Formula & Space group & System & Theory & Remark & Result \\
\hline
Ti$_{3}$Co$_{2}$Si$_{3}$ & No. 63 & - & HSE12s & - & theoretical band gap E$_{g}$ 0.00 eV \\
AgBiSTe & No. 129 & (1 0 0) surface plane, 4.7 Å film & GGA-PBEsol & - & EA 4.31 eV \\
Sc$_{2}$AsPS$_{8}$ & No. 1 & - & vdW-DF2 & - & theoretical band gap E$_{g}$ 1.18 eV \\
Ba$_{4}$PtP & No. 15 & (0 0 1) surface plane, 9.5 Å film & r2SCAN+SOC & - & DOS near E$_{F}$ (about ±0.2 eV) 0.842 states/eV per atom \\
Ba$_{5}$Bi$_{2}$O$_{2}$ & No. 12 & (0 1 0) surface plane, 5.5 Å film & r2SCAN+D3(BJ)-ATM & - & EA 1.89 eV \\
MoCoNi2Si5 & Imm2 & (010) surface, 5.7 Å film & LDA & doubtful: it includes the strain energy of another functional's geometry & specific surface energy 2.09 J/m^2 \\
SrAuP & No. 36 & (1 0 0) surface plane, 12.0 Å film & HSE06 & - & theoretical band gap E$_{g}$ 1.06 eV \\
Zr$_{2}$GaSe$_{4}$ & No. 10 & - & PET-OMat-S (machine-learned potential) & - & atomic volume 26.9 Å³/atom \\
SrAgZn$_{2}$In & No. 44 & - & optB86b-vdW & doubtful: it includes the strain energy of another functional's geometry & ΔH$_{f}$ -0.25 eV atom⁻¹ \\
Zr6CuAs2 & - & (10-10) film, about 13 Å thick (on the ordered crystal's own axes), with Hf for the outermost Zr & PBEsol+DMFT & - & largest persistent d-electron local moment in the paramagnet 0.010 Bohr magnetons; maximum equal-time d-shell moment 0.543 Bohr magnetons; mass enhancement m*/m 1.001 \\
strontium monogermanide (SrGe) & - & (001) film, about 10 Å thick, with Ba for the outermost Sr & LDA & - & work function φ 2.73 eV \\
Ta$_{2}$MoIr$_{3}$ & No. 26 & - & LAK & - & DOS near E$_{F}$ (about ±0.4 eV) 0.534 states/eV per atom \\
Sc$_{3}$IrRh$_{2}$Sn$_{3}$ & No. 189 & - & PET-OMAD-S (machine-learned potential) & - & softest optical mode frequency at q = 0 (negative if unstable) 98.30 1/cm \\
Ba$_{2}$SrAl$_{2}$As$_{4}$ & No. 12 & (0 1 0) surface plane, 6.2 Å film & HSE12s & - & EA 2.75 eV \\
NiTi & Pnma & (010) surface, 4.1 Å film & r2SCAN+rVV10 & - & specific surface energy 2.49 J/m^2 \\
TiPd$_{5}$Si & No. 123 & neutral $\mathrm{Ti_{Si}}$ center, 28-atom cell & TASK & - & DOS near E$_{F}$ (about ±0.4 eV) 0.328 states/eV per atom \\
Mn$_{2}$CoNi & No. 119 & - & GGA-PBEsol & doubtful & atomic volume 10.7 Å³/atom \\
BaMgAu & - & (101) film, about 12 Å thick (on the ordered crystal's own axes) & HSE06 & - & work function φ 3.36 eV \\
LuPt2Si2 & P4/nmm & Y substituting for Lu, 1 in 8 & HSE06 & doubtful: it includes the strain energy of another functional's geometry & substitutional energy -0.42 eV \\
KNa2YI6 & R3 & neutral Na vacancy (site 2 of 2), 30-atom cell & EV93 & - & M$_{tot}$ per cell 1.005 Bohr magnetons; maximum atom-resolved spin moment 0.096 Bohr magnetons \\
cubic TiS2 & Fd-3m & P substituting for Ti, 1 in 16 & vdW-DF2 & doubtful: it includes the strain energy of another functional's geometry & substitutional energy 4.90 eV \\
ScHfZr$_{2}$ & No. 62 & (0 0 1) surface plane, 6.4 Å film & HSE06 & - & work function φ 3.26 eV \\
RbLi2InCl6 & R-3 & - & r2SCAN+rVV10 & - & theoretical smallest direct gap 4.679 eV \\
BaO & P42/mnm & La substituting for Ba, 1 in 16 & r²SCAN & doubtful & substitutional energy -1.17 eV \\
Y2C3N6 & C2/m & Se substituting for N (site 3 of 3), 1 in 18 & GGA-PBEsol & - & M$_{tot}$ per cell 1 Bohr magnetons; maximum atom-resolved spin moment 0.117 Bohr magnetons \\
Mg$_{5}$In$_{6}$Al & No. 71 & (0 0 1) surface plane, 6.8 Å film & HSE06 & doubtful: it includes the strain energy of another functional's geometry & specific surface energy 0.64 J/m^2 \\
Ca$_{3}$Mg$_{4}$Y$_{2}$ & No. 164 & (10$\bar{1}$1) surface plane, 12.9 Å film & HISS & - & theoretical band gap E$_{g}$ 0.00 eV \\
SrAu$_{2}$Al$_{2}$ & - & (100) film, about 9 Å thick (on the ordered crystal's own axes) & GGA-PBEsol & - & work function φ 3.77 eV \\
Ti$_{3}$Ir$_{2}$Ge$_{3}$ & No. 189 & neutral $\mathrm{V_{Ge}}$ center, 24-atom cell, from the pure elements & HSE06 & doubtful: it includes the strain energy of another functional's geometry & E$_{form}$ 2.50 eV \\
TiMnCo4 & F-43m & neutral Ti vacancy, 24-atom cell & GGA-PBEsol & - & DOS near E$_{F}$ (about ±0.4 eV) 1.185 states/eV per atom; spin polarisation in the vicinity of the Fermi level -35.40 %; M$_{tot}$ per cell 34.09 Bohr magnetons; maximum atom-resolved spin moment 3.413 Bohr magnetons \\
CaCu$_{4}$Zn$_{2}$ & No. 139 & - & r²SCAN & - & DOS near E$_{F}$ (about ±0.2 eV) 0.335 states/eV per atom \\
Fe$_{2}$Pt & No. 227 & $\mathrm{Co_{Pt}}$ center, 1 in 8 & OFR2 & - & DOS near E$_{F}$ (about ±0.4 eV) 0.751 states/eV per atom; spin polarisation in the vicinity of the Fermi level -11.21 %; M$_{tot}$ per cell 44.75 Bohr magnetons; maximum atom-resolved spin moment 2.565 Bohr magnetons \\